Computed values

- monoclinic HfO₂, Rh substitutional on Hf (Rh_Hf), charge 0, spin 1/2, about C1 symmetry, nucleus: O with 1 Rh at 2.09 Å and 3 Hf at 2.17 to 2.27 Å, 2.09 Å from the atom with the most spin: PBEsol on HSE06 geometries isotropic hyperfine interaction with the oxygen-17 nucleus -11.0 MHz, ¹⁷O anisotropic hfi parameter (A∥ − a)/2 -7.77 MHz, quadrupolar coupling constant χ of oxygen-17 -3.98 MHz, integrated spin magnetization in the atom's Voronoi volume 0.048 electrons
- α-quartz SiO2 (space group P3221), Al on Si's site next to interstitial Na, charge +1, spin 1/2, about C1 symmetry, nucleus: O with 2 Si at 1.61 to 1.62 Å, 4.97 Å from the atom with the most spin: PBEsol on HSE06 geometries (remark: HSE06, which gave the structure, may spread the hole too far) isotropic hyperfine interaction with the oxygen-17 nucleus -4.47 MHz, ¹⁷O anisotropic hfi parameter (A∥ − a)/2 -4.20 MHz, quadrupolar coupling constant χ of oxygen-17 -4.96 MHz, integrated spin magnetization in the atom's Voronoi volume 0.026 electrons
- beta-Ga₂O₃, Mg substitutional on Ga next to an Al substitutional on Ga (Mg_Ga–Al_Ga), charge +1, spin 1, on the Ga site with 6 O at a mean 2.00 Å and the Ga site with 6 O at a mean 2.00 Å, about C1 symmetry, nucleus: O with 2 Ga at 1.92 to 2.11 Å and 1 Mg at 2.14 Å, with the most spin: HSE isotropic hyperfine interaction with the oxygen-17 nucleus -26.3 MHz, ¹⁷O anisotropic hfi parameter (A∥ − a)/2 -64.9 MHz, quadrupolar coupling constant χ of oxygen-17 -14.0 MHz, η_Q 0.40, integrated spin magnetization in the atom's Voronoi volume 0.880 electrons, N_s↑ − N_s↓ in the atom's PAW sphere 0.013 electrons
- ordered Hf₀.₅Zr₀.₅O₂ (space group Pc), native O interstitial next to a W substitutional on Hf (Oᵢ–W_Hf), polar orthorhombic phase, Hf and Zr in alternate (001) planes, charge -2, spin 1, about C1 symmetry, nucleus: O with 3 Zr at 2.07 to 2.87 Å, 1 Hf at 2.08 Å and 2 O at 2.29 to 2.37 Å, part of the defect, 3.17 Å from the atom with the most spin: DD-PBE0 on HSE06 geometries isotropic hyperfine interaction with the oxygen-17 nucleus 0.17 MHz, ¹⁷O anisotropic hfi parameter (A∥ − a)/2 -0.26 MHz, quadrupolar coupling constant χ of oxygen-17 1.78 MHz, integrated spin magnetization in the atom's Voronoi volume 0.005 electrons